First-principles data

## FeIr5Al6 (Cmmm)
DFT (r2SCAN) results
stiffness coefficient c11: 439 GPa
stiffness coefficient c12: 142 GPa
stiffness coefficient c13: 149 GPa
stiffness coefficient c22: 440 GPa
stiffness coefficient c23: 148 GPa
stiffness coefficient c33: 435 GPa

## La3Rh4Si4 (Immm)
DFT (r2SCAN) results
stiffness coefficient c11: 199 GPa
stiffness coefficient c12: 97.3 GPa
stiffness coefficient c13: 106 GPa
stiffness coefficient c22: 175 GPa
stiffness coefficient c23: 84.4 GPa
stiffness coefficient c33: 204 GPa

## Ca4InGe3 (Pmm2)
DFT (r2SCAN) results
stiffness coefficient c11: 93.9 GPa
stiffness coefficient c12: 25.1 GPa
stiffness coefficient c13: 26.1 GPa
stiffness coefficient c22: 90.0 GPa
stiffness coefficient c23: 20.5 GPa
stiffness coefficient c33: 96.0 GPa

## BiCuSCl2 (Cmcm)
DFT (r2SCAN) results
stiffness coefficient c44: 24.1 GPa
stiffness coefficient c55: 21.6 GPa
stiffness coefficient c66: 23.0 GPa

## Ca5Rh2Sn (I4/mcm)
DFT (r2SCAN) results
stiffness coefficient c11: 64.8 GPa
stiffness coefficient c12: 40.6 GPa
stiffness coefficient c13: 26.6 GPa
stiffness coefficient c33: 55.7 GPa
stiffness coefficient c44: 26.9 GPa
stiffness coefficient c66: 28.5 GPa

## Mn2O3F (Amm2)
r²SCAN+U results
stiffness coefficient c44: 23.1 GPa
stiffness coefficient c55: 53.2 GPa
stiffness coefficient c66: 118 GPa

## alpha-PbO2-type MnF2
r²SCAN+U results
stiffness coefficient c11: 108 GPa
stiffness coefficient c12: 75.3 GPa
stiffness coefficient c13: 75.9 GPa
stiffness coefficient c22: 101 GPa
stiffness coefficient c23: 51.7 GPa
stiffness coefficient c33: 120 GPa

## ordered Hf0.8Ti0.2C (I4/m)
DFT (r2SCAN) results
stiffness coefficient c11: 508 GPa
stiffness coefficient c12: 118 GPa
stiffness coefficient c13: 112 GPa
stiffness coefficient c33: 512 GPa
stiffness coefficient c44: 183 GPa
stiffness coefficient c66: 188 GPa

## Sc2FePt9 (P4/mmm)
DFT (r2SCAN) results
stiffness coefficient c11: 323 GPa
stiffness coefficient c12: 179 GPa
stiffness coefficient c13: 182 GPa
stiffness coefficient c33: 323 GPa
stiffness coefficient c44: 122 GPa
stiffness coefficient c66: 117 GPa

## La6GeAs2Se3 (C2/m)
r²SCAN+rVV10 results
stiffness coefficient c11: 158 GPa
stiffness coefficient c12: 24.2 GPa
stiffness coefficient c13: 28.5 GPa
stiffness coefficient c22: 125 GPa
stiffness coefficient c23: 65.9 GPa
stiffness coefficient c33: 117 GPa

## Ag3SbF12 (P-1)
DFT (r2SCAN) results
stiffness coefficient c44: 7.9 GPa
stiffness coefficient c55: 6.8 GPa
stiffness coefficient c66: 19.0 GPa
stiffness coefficient c14: 1.3 GPa
stiffness coefficient c15: -3.2 GPa
stiffness coefficient c16: 0.2 GPa

## C7H5NdO7S (P-1)
r²SCAN+rVV10 results
stiffness coefficient c11: 54.7 GPa
stiffness coefficient c12: 30.8 GPa
stiffness coefficient c13: 55.7 GPa
stiffness coefficient c22: 44.8 GPa
stiffness coefficient c23: 31.4 GPa
stiffness coefficient c33: 173 GPa

## Hf3In4 (P4/mbm)
DFT (r2SCAN) results
stiffness coefficient c11: 160 GPa
stiffness coefficient c12: 38.5 GPa
stiffness coefficient c13: 54.3 GPa
stiffness coefficient c33: 171 GPa
stiffness coefficient c44: 30.8 GPa
stiffness coefficient c66: 37.8 GPa

## LaGeF (Cmcm)
DFT (r2SCAN) results
stiffness coefficient c44: 66.8 GPa
stiffness coefficient c55: 59.7 GPa
stiffness coefficient c66: 49.6 GPa

## Sc5CoPd4 (P4/mmm)
DFT (r2SCAN) results
stiffness coefficient c11: 172 GPa
stiffness coefficient c12: 81.7 GPa
stiffness coefficient c13: 92.0 GPa
stiffness coefficient c33: 174 GPa
stiffness coefficient c44: 47.2 GPa
stiffness coefficient c66: 48.5 GPa

## LaAlSn2 (P4/mmm)
DFT (r2SCAN) results
stiffness coefficient c11: 96.2 GPa
stiffness coefficient c12: 38.5 GPa
stiffness coefficient c13: 46.5 GPa
stiffness coefficient c33: 90.6 GPa
stiffness coefficient c44: 41.4 GPa
stiffness coefficient c66: 40.3 GPa

## BaAgP (P213)
r²SCAN+rVV10 results
stiffness coefficient c11: 57.1 GPa
stiffness coefficient c12: 40.9 GPa
stiffness coefficient c44: 26.9 GPa

## Pt2SnBi (Pmmn)
DFT (r2SCAN) results
stiffness coefficient c11: 160 GPa
stiffness coefficient c12: 90.8 GPa
stiffness coefficient c13: 116 GPa
stiffness coefficient c22: 237 GPa
stiffness coefficient c23: 89.2 GPa
stiffness coefficient c33: 158 GPa

## Li5TaO5 (C2/c)
DFT (r2SCAN) results
stiffness coefficient c44: 63.5 GPa
stiffness coefficient c55: 42.7 GPa
stiffness coefficient c66: 52.5 GPa
stiffness coefficient c15: 7.4 GPa
stiffness coefficient c25: 0.9 GPa
stiffness coefficient c35: -2.0 GPa

## C2H5KN3O3PS2 (P-1)
r²SCAN+rVV10 results
stiffness coefficient c45: -1.3 GPa
stiffness coefficient c46: -1.6 GPa
stiffness coefficient c56: 1.1 GPa

## C20H20CoN2O8 (P-1)
r²SCAN+rVV10 results
stiffness coefficient c45: -4.9 GPa
stiffness coefficient c46: -0.9 GPa
stiffness coefficient c56: 0.0 GPa

## Cu2BS3 (Cc)
DFT (r2SCAN) results
stiffness coefficient c46: -10.5 GPa

## Ta3PdN (Cmcm)
DFT (r2SCAN) results
stiffness coefficient c11: 372 GPa
stiffness coefficient c12: 208 GPa
stiffness coefficient c13: 201 GPa
stiffness coefficient c22: 371 GPa
stiffness coefficient c23: 166 GPa
stiffness coefficient c33: 410 GPa

## Gd3BiO7 (Cmcm)
DFT (r2SCAN) results
stiffness coefficient c11: 239 GPa
stiffness coefficient c12: 92.2 GPa
stiffness coefficient c13: 104 GPa
stiffness coefficient c22: 265 GPa
stiffness coefficient c23: 110 GPa
stiffness coefficient c33: 264 GPa